HSE gives Al(Mg) in AgMg2GaS4 in No. 121 (remark: further charges may be stable) a donor level (+/0) above Ev of 3.20 eV and a donor level (+/0) below Ec of 0.06 eV. r²SCAN with HSE06 band edges gives Si(As) in MgZn2(AsO4)2 in No. 14 an acceptor level (0/-) above Ev of 2.08 eV and an acceptor level (0/-) below Ec of 2.81 eV. HSE predicts that Cl on S's site in IrPS in P213 has a donor level (+/0) above Ev of 2.23 eV and a donor level (+/0) below Ec of 0.48 eV. DD-RSH-CAM predicts that F on O's site in CaBiO(CO3)F in Pcca (site 4d at 0.25 0 0.0) (remark: The perfect crystal gains by a distortion that a defect or a carrier set off in another calculation, so it is probably unstable at 0 K, and these numbers are for the undistorted form) has a transition level (+/-) above Ev of 4.74 eV and a transition level (+/-) below Ec of 0.85 eV. HSE predicts that S(i) in Al5As3S3 in No. 25 (remark: further charges may be stable) has a transition level (0/2-) above Ev of 1.92 eV and a transition level (0/2-) below Ec of 0.38 eV. r²SCAN predicts that Ag on Cd's site next to a vacancy of Te in zinc-blende CdTe in F-43m has a transition level (+/-) above Ev of 0.98 eV. r²SCAN with HSE06 band edges gives Na(Mg) in magnesia in No. 225 (remark: further charges may be stable) an acceptor level (0/-) above Ev of 1.17 eV and an acceptor level (0/-) below Ec of 5.37 eV. r²SCAN with HSE06 band edges gives Be(B) in CuHg2BS4 in No. 82 (remark: further charges may be stable) a transition level (+/-) above Ev of 0.06 eV and a transition level (+/-) below Ec of 1.20 eV. HSE predicts that the (Bi(Si)–Bi(Si)) defect complex in elemental silicon-I has a double donor level (2+/+) above Ev of 0.80 eV, a double donor level (2+/+) below Ec of 0.35 eV, a donor level (+/0) above Ev of 0.82 eV and a donor level (+/0) below Ec of 0.32 eV. r²SCAN with HSE06 band edges predicts that Al on Ti's site in normal spinel Mg2TiO4 in Fd-3m (remark: further charges may be stable) has an acceptor level (0/-) above Ev of 1.87 eV and an acceptor level (0/-) below Ec of 4.43 eV. HSE gives Cl(O) in Sm2O2(CN2) in No. 164 (remark: further charges may be stable; 4f levels left out) a donor level (+/0) above Ev of 4.32 eV, a donor level (+/0) below Ec of 0.73 eV, an acceptor level (0/-) above Ev of 4.58 eV and an acceptor level (0/-) below Ec of 0.47 eV. r²SCAN with HSE06 band edges predicts that H(i) in HgZnS2 in No. 8 has a donor level (+/0) above Ev of 1.51 eV and a donor level (+/0) below Ec of 0.01 eV. HSE gives H(i) in Zn4O(AsO4)2 in No. 14 a donor level (+/0) above Ev of 3.77 eV and a donor level (+/0) below Ec of 0.04 eV. r²SCAN with HSE06 band edges gives C(O) in CaTe2O5 in No. 14 (site 4e at 0.48 0.61 0.09) (remark: further charges may be stable) a transition level (4+/2+) above Ev of 1.75 eV, a transition level (4+/2+) below Ec of 2.96 eV, a double donor level (2+/+) above Ev of 2.23 eV, a double donor level (2+/+) below Ec of 2.48 eV, a donor level (+/0) above Ev of 2.66 eV and a donor level (+/0) below Ec of 2.06 eV. DD-RSH-CAM predicts that H(i) in Zn3In2Se6 in No. 146 has a transition level (+/-) above Ev of 1.97 eV and a transition level (+/-) below Ec of 0.34 eV. r²SCAN+rVV10 with HSE06 band edges predicts that Sn(Se) in alpha-tin(II) selenide in No. 62 (remark: further charges may be stable) has a transition level (4+/0) above Ev of 0.25 eV, a transition level (4+/0) below Ec of 0.80 eV, an acceptor level (0/-) above Ev of 0.65 eV, an acceptor level (0/-) below Ec of 0.39 eV, a double acceptor level (-/2-) above Ev of 0.78 eV and a double acceptor level (-/2-) below Ec of 0.26 eV.